| Crystal | Space group | Method | Result |
|---|---|---|---|
| Pd2Te3 | R-3m | r²SCAN+rVV10 | elastic modulus c11 128 GPa; elastic modulus c12 58.5 GPa; elastic modulus c13 43.8 GPa; elastic modulus c33 74.4 GPa; elastic modulus c44 30.2 GPa; elastic modulus c14 15.3 GPa |
| tetragonal ZrRh3Al2 | P4/mmm, tetragonal | r2SCAN meta-GGA | elastic modulus c11 341 GPa; elastic modulus c12 102 GPa; elastic modulus c13 147 GPa; elastic modulus c33 320 GPa; elastic modulus c44 85.3 GPa; elastic modulus c66 80.3 GPa |
| cubic Ca3YAu4 | Im-3m, cubic | r2SCAN meta-GGA | elastic modulus c11 95.0 GPa; elastic modulus c12 52.6 GPa; elastic modulus c44 27.3 GPa |
| Ti3TeO8 | P1 | r2SCAN meta-GGA | elastic modulus c11 32.7 GPa; elastic modulus c12 7.9 GPa; elastic modulus c13 0.6 GPa; elastic modulus c22 20.7 GPa; elastic modulus c23 -1.8 GPa; elastic modulus c33 19.1 GPa |